Computed values

| Compound | Symmetry | System | Method | Result |
|---|---|---|---|---|
| GaAlAs (Ga content 74.5%) | F-43m | random solid solution | DFT-r2SCAN | mixing enthalpy ΔH_mix 2.6 meV per atom; mixing enthalpy interaction parameter 0.027 eV per shared site; density 4.87 g/cm3; excess volume relative to Vegard's law 0.0 % |
| Nb0.5Ta0.5B2 | P6/mmm | random solid solution | DFT-r2SCAN | mixing enthalpy ΔH_mix -3.5 meV per atom; mixing enthalpy interaction parameter -0.042 eV per shared site; density 9.57 g/cm3; excess volume relative to Vegard's law 0.0 % |
| Cu1.5Ag1.5AsS4 | Pmn21 | random solid solution | DFT-r2SCAN | mixing enthalpy ΔH_mix 18.5 meV per atom; mixing enthalpy interaction parameter 0.197 eV per shared site; density 4.73 g/cm3; excess volume relative to Vegard's law -0.3 % |
| FeCo0.5Si0.5 | Pm-3m | random alloy | DFT-r2SCAN | mixing enthalpy ΔH_mix 121.2 meV per atom; mixing enthalpy interaction parameter 0.970 eV per shared site; net magnetic spin moment μ_spin 1.50 μB per atom; density 7.41 g/cm3; excess volume relative to Vegard's law 3.4 % |
| Cu2SiSe1.125S1.875 | Cc | random solid solution | DFT-r2SCAN | mixing enthalpy ΔH_mix 8.5 meV per atom; mixing enthalpy interaction parameter 0.072 eV per shared site; density 4.53 g/cm3; excess volume relative to Vegard's law -0.1 % |
| Nb3Te0.25Pb0.75 | Pm-3n | random solid solution | DFT-r2SCAN | mixing enthalpy ΔH_mix -17.9 meV per atom; mixing enthalpy interaction parameter -0.382 eV per shared site; net magnetic spin moment μ_spin 0.00 μB per atom; density 10.21 g/cm3; excess volume relative to Vegard's law 0.0 % |
| In2Si1.8Ge0.2O7 | C2/m | random solid solution | DFT-r2SCAN | mixing enthalpy ΔH_mix 1.8 meV per atom; mixing enthalpy interaction parameter 0.108 eV per shared site; density 5.08 g/cm3; excess volume relative to Vegard's law 0.0 % |
| LaTi0.5Pd0.5O3 | Pnma | random solid solution | r2SCAN+U | mixing enthalpy ΔH_mix -112.8 meV per atom; mixing enthalpy interaction parameter -2.256 eV per shared site; net magnetic spin moment μ_spin 0.00 μB per atom; density 6.65 g/cm3; excess volume relative to Vegard's law 2.8 % |
| (Ni0.75Mg0.25)2GeO4 | Fd-3m | random solid solution | r2SCAN+U | mixing enthalpy ΔH_mix -4.9 meV per atom; mixing enthalpy interaction parameter -0.092 eV per shared site; net magnetic spin moment μ_spin 0.00 μB per atom; density 5.62 g/cm3; excess volume relative to Vegard's law -0.1 % |
| Ti2In0.25Al0.75N | P63/mmc | random solid solution | DFT-r2SCAN | mixing enthalpy ΔH_mix 5.2 meV per atom; mixing enthalpy interaction parameter 0.112 eV per shared site; density 4.93 g/cm3; excess volume relative to Vegard's law 0.1 % |
| As2S2.25Se0.75 | P21/c | random solid solution | r2SCAN+rVV10 | mixing enthalpy ΔH_mix 3.0 meV per atom; mixing enthalpy interaction parameter 0.027 eV per shared site; density 3.84 g/cm3; excess volume relative to Vegard's law 0.3 % |
| Al0.867V0.133Sb | F-43m | random solid solution | r2SCAN+rVV10 | mixing enthalpy ΔH_mix 3.5 meV per atom; mixing enthalpy interaction parameter 0.060 eV per shared site; net magnetic spin moment μ_spin 0.13 μB per atom; density 4.30 g/cm3; excess volume relative to Vegard's law 0.3 % |
| (Mo0.75Co0.25)2B | I4/mcm | random solid solution | DFT-r2SCAN | mixing enthalpy ΔH_mix 85.4 meV per atom; mixing enthalpy interaction parameter 0.683 eV per shared site; net magnetic spin moment μ_spin 0.23 μB per atom; density 8.97 g/cm3; excess volume relative to Vegard's law 1.7 % |
| Ta0.5Nb0.5 | Im-3m | random alloy | DFT-r2SCAN | mixing enthalpy ΔH_mix -3.1 meV per atom; mixing enthalpy interaction parameter -0.013 eV per shared site; density 12.6 g/cm3; excess volume relative to Vegard's law 0.1 % |
| FeAl0.5Si0.5 | Pm-3m | random solid solution | DFT-r2SCAN | mixing enthalpy ΔH_mix -16.3 meV per atom; mixing enthalpy interaction parameter -0.130 eV per shared site; density 6.39 g/cm3; excess volume relative to Vegard's law -4.6 % |
| (Ti0.75Nb0.25)2GaC | P63/mmc | random solid solution | DFT-r2SCAN | mixing enthalpy ΔH_mix -15.5 meV per atom; mixing enthalpy interaction parameter -0.166 eV per shared site; density 6.01 g/cm3; excess volume relative to Vegard's law -0.1 % |